Calculated properties

hexagonal LaCdGa (P6$_{3}$mc) by DFT (PBEsol) → spin polarization of the current (negative for minority spin) 0.0 %
Y2Tl2C (P-3m1) by r2SCAN+rVV10 → spin polarization of the current (negative for minority spin) 0.0 %, square root of the Fermi-surface average of v_F² 5.42 10⁵ m/s, lowest intraband plasma frequency over all polarization directions 1.81 eV, ρλ product 19.3 10⁻¹⁶ Ω m², ρ × λ (best axis) 14.7 10⁻¹⁶ Ω m², resistivity–mean free path product along the least favorable axis 53.0 10⁻¹⁶ Ω m²
Ni2SbTe2 (P63/mmc) by r2SCAN+rVV10 → spin polarization of the current (negative for minority spin) 0.0 %, square root of the Fermi-surface average of v_F² 4.99 10⁵ m/s, lowest intraband plasma frequency over all polarization directions 2.67 eV, ρλ product 19.3 10⁻¹⁶ Ω m², ρ × λ (best axis) 15.7 10⁻¹⁶ Ω m², resistivity–mean free path product along the least favorable axis 35.5 10⁻¹⁶ Ω m²
trigonal Li$_{7}$F (P$\bar{3}$m1) by r2SCAN+rVV10 → spin polarization of the current (negative for minority spin) 0.0 %, square root of the Fermi-surface average of v_F² 7.73 10⁵ m/s, lowest intraband plasma frequency over all polarization directions 0.24 eV, ρλ product 13.2 10⁻¹⁶ Ω m², ρ × λ (best axis) 8.8 10⁻¹⁶ Ω m², largest plasma energy ħω_p along any direction 6.63 eV
NaW3O9 (P-3m1) by r2SCAN meta-GGA → spin polarization of the current (negative for minority spin) 0.0 %, lowest intraband plasma frequency over all polarization directions 4.12 eV, largest plasma energy ħω_p along any direction 4.13 eV, ρλ product 23.0 10⁻¹⁶ Ω m², ρ × λ (best axis) 22.9 10⁻¹⁶ Ω m², resistivity–mean free path product along the least favorable axis 23.2 10⁻¹⁶ Ω m²
orthorhombic TaPtTe$_{5}$ (Cmcm) by r2SCAN+rVV10 → spin polarization of the current (negative for minority spin) 0.0 %, square root of the Fermi-surface average of v_F² 7.27 10⁵ m/s, lowest intraband plasma frequency over all polarization directions 0.92 eV, ρλ product 40.2 10⁻¹⁶ Ω m², ρ × λ (best axis) 22.9 10⁻¹⁶ Ω m², resistivity–mean free path product along the least favorable axis 293.5 10⁻¹⁶ Ω m²
tetragonal BiW$_{2}$O$_{6}$ (P4/mmm) by r2SCAN meta-GGA → spin polarization of the current (negative for minority spin) 0.0 %, lowest intraband plasma frequency over all polarization directions 2.31 eV, largest plasma energy ħω_p along any direction 5.12 eV, ρλ product 14.7 10⁻¹⁶ Ω m², ρ × λ (best axis) 10.9 10⁻¹⁶ Ω m², resistivity–mean free path product along the least favorable axis 47.0 10⁻¹⁶ Ω m²
hexagonal Y$_{5}$Ge$_{3}$ (P6$_{3}$/mcm) by r2SCAN meta-GGA → spin polarization of the current (negative for minority spin) 0.0 %, lowest intraband plasma frequency over all polarization directions 1.56 eV, largest plasma energy ħω_p along any direction 1.77 eV, ρλ product 44.0 10⁻¹⁶ Ω m², ρ × λ (best axis) 32.8 10⁻¹⁶ Ω m², resistivity–mean free path product along the least favorable axis 53.1 10⁻¹⁶ Ω m²
Ru2VGa (Cmcm) by r2SCAN meta-GGA → spin polarization of the current (negative for minority spin) 0.0 %, lowest intraband plasma frequency over all polarization directions 0.98 eV, largest plasma energy ħω_p along any direction 1.23 eV, ρλ product 91.7 10⁻¹⁶ Ω m², ρ × λ (best axis) 78.6 10⁻¹⁶ Ω m², resistivity–mean free path product along the least favorable axis 109.9 10⁻¹⁶ Ω m²
Ti2Nb3Ga3 (I4/m) by r2SCAN meta-GGA → spin polarization of the current (negative for minority spin) 0.0 %
orthorhombic VFeP (Pnma) by r2SCAN meta-GGA → spin polarization of the current (negative for minority spin) 0.0 %, lowest intraband plasma frequency over all polarization directions 0.66 eV, largest plasma energy ħω_p along any direction 0.78 eV, ρλ product 109.2 10⁻¹⁶ Ω m², ρ × λ (best axis) 94.9 10⁻¹⁶ Ω m², resistivity–mean free path product along the least favorable axis 125.0 10⁻¹⁶ Ω m²
RuCuBe2 (Fm-3m) by r2SCAN meta-GGA → spin polarization of the current (negative for minority spin) 0.0 %, lowest intraband plasma frequency over all polarization directions 5.94 eV, largest plasma energy ħω_p along any direction 5.94 eV, average product of resistivity and electron mean free path (ρ × λ) 11.0 10⁻¹⁶ Ω m², ρ × λ (best axis) 11.0 10⁻¹⁶ Ω m², resistivity–mean free path product along the least favorable axis 11.0 10⁻¹⁶ Ω m²
orthorhombic KSrNi$_{4}$As$_{4}$ (Cmmm) by r2SCAN+rVV10 → spin polarization of the current (negative for minority spin) 0.0 %, square root of the Fermi-surface average of v_F² 4.51 10⁵ m/s, lowest intraband plasma frequency over all polarization directions 2.33 eV, ρλ product 14.1 10⁻¹⁶ Ω m², ρ × λ (best axis) 10.5 10⁻¹⁶ Ω m², resistivity–mean free path product along the least favorable axis 34.3 10⁻¹⁶ Ω m²
orthorhombic LuOsB$_{2}$ (Pnma) by r2SCAN meta-GGA → spin polarization of the current (negative for minority spin) 0.0 %, lowest intraband plasma frequency over all polarization directions 1.86 eV, largest plasma energy ħω_p along any direction 1.99 eV, ρλ product 32.9 10⁻¹⁶ Ω m², ρ × λ (best axis) 32.0 10⁻¹⁶ Ω m², resistivity–mean free path product along the least favorable axis 33.4 10⁻¹⁶ Ω m²
Mo2SbS2 (P21/m) by r2SCAN+rVV10 → spin polarization of the current (negative for minority spin) 0.0 %, square root of the Fermi-surface average of v_F² 3.75 10⁵ m/s, lowest intraband plasma frequency over all polarization directions 1.30 eV, ρλ product 27.9 10⁻¹⁶ Ω m², ρ × λ (best axis) 13.6 10⁻¹⁶ Ω m², resistivity–mean free path product along the least favorable axis 87.2 10⁻¹⁶ Ω m²
cubic Ba$_{3}$SnN (Pm$\bar{3}$m) by r2SCAN meta-GGA → spin polarization of the current (negative for minority spin) 0.0 %, lowest intraband plasma frequency over all polarization directions 2.86 eV, largest plasma energy ħω_p along any direction 2.86 eV, ρλ product 18.9 10⁻¹⁶ Ω m², ρ × λ (best axis) 18.9 10⁻¹⁶ Ω m², resistivity–mean free path product along the least favorable axis 18.9 10⁻¹⁶ Ω m²
orthorhombic Y$_{3}$Ir (Pnma) by r2SCAN meta-GGA → spin polarization of the current (negative for minority spin) 0.0 %, lowest intraband plasma frequency over all polarization directions 1.63 eV, largest plasma energy ħω_p along any direction 1.87 eV, ρλ product 32.8 10⁻¹⁶ Ω m², ρ × λ (best axis) 30.2 10⁻¹⁶ Ω m², resistivity–mean free path product along the least favorable axis 34.4 10⁻¹⁶ Ω m²
orthorhombic Li$_{2}$SrNi$_{2}$N$_{2}$ (Cmmm) by r2SCAN+rVV10 → spin polarization of the current (negative for minority spin) 0.0 %, square root of the Fermi-surface average of v_F² 5.63 10⁵ m/s, lowest intraband plasma frequency over all polarization directions 1.44 eV, ρλ product 12.5 10⁻¹⁶ Ω m², ρ × λ (best axis) 4.5 10⁻¹⁶ Ω m², resistivity–mean free path product along the least favorable axis 140.4 10⁻¹⁶ Ω m²
HfTiNi (Ima2) by r2SCAN meta-GGA → spin polarization of the current (negative for minority spin) 0.0 %
orthorhombic PaWBeB (P2$_{1}$2$_{1}$2$_{1}$) by r2SCAN meta-GGA → spin polarization of the current (negative for minority spin) 0.0 %, lowest intraband plasma frequency over all polarization directions 1.94 eV, largest plasma energy ħω_p along any direction 2.08 eV, ρλ product 23.6 10⁻¹⁶ Ω m², ρ × λ (best axis) 22.1 10⁻¹⁶ Ω m², resistivity–mean free path product along the least favorable axis 25.1 10⁻¹⁶ Ω m²
tetragonal SrPtN (P4/mmm) by r2SCAN meta-GGA → spin polarization of the current (negative for minority spin) 0.0 %
orthorhombic ZrPdAs (Pnma) by r2SCAN meta-GGA → spin polarization of the current (negative for minority spin) 0.0 %, lowest intraband plasma frequency over all polarization directions 2.04 eV, largest plasma energy ħω_p along any direction 2.69 eV, ρλ product 25.5 10⁻¹⁶ Ω m², ρ × λ (best axis) 20.5 10⁻¹⁶ Ω m², resistivity–mean free path product along the least favorable axis 35.5 10⁻¹⁶ Ω m²
monoclinic Ti$_{3}$Rh$_{5}$ (P2$_{1}$/m) by r2SCAN meta-GGA → spin polarization of the current (negative for minority spin) 0.0 %, lowest intraband plasma frequency over all polarization directions 2.09 eV, largest plasma energy ħω_p along any direction 2.72 eV, ρλ product 23.1 10⁻¹⁶ Ω m², ρ × λ (best axis) 19.0 10⁻¹⁶ Ω m², resistivity–mean free path product along the least favorable axis 31.5 10⁻¹⁶ Ω m²
CaCu2O3 (Pmmn) by r2SCAN meta-GGA → spin polarization of the current (negative for minority spin) 0.0 %, lowest intraband plasma frequency over all polarization directions 0.27 eV, largest plasma energy ħω_p along any direction 6.65 eV, ρλ product 17.2 10⁻¹⁶ Ω m², ρ × λ (best axis) 5.8 10⁻¹⁶ Ω m², square root of the Fermi-surface average of v_F² 5.19 10⁵ m/s